r2SCAN run on Ti2Ge (space group Pnma) finished: volume dependence of the magnetic moment, ∂ln m/∂ln V = 4.95, modulus of hydrostatic compression = 127 GPa
r²SCAN+rVV10 run on La6CoTe2 (space group P-62m) finished: volume dependence of the magnetic moment, ∂ln m/∂ln V = 4.96, modulus of hydrostatic compression = 50.3 GPa
r²SCAN+rVV10 run on NiCoTe2 (space group Ibam) finished: volume dependence of the magnetic moment, ∂ln m/∂ln V = 1.03, modulus of hydrostatic compression = 33.2 GPa
r2SCAN run on IrCoZrHf (space group F-43m) finished: volume dependence of the magnetic moment, ∂ln m/∂ln V = 1.05, modulus of hydrostatic compression = 177 GPa